Simulation summary

Compound, Space group, Functional, Magnetization M [μB per atom]
La4Ni4Fe3RuAl8, I-42m, GGA-PBEsol, 0.1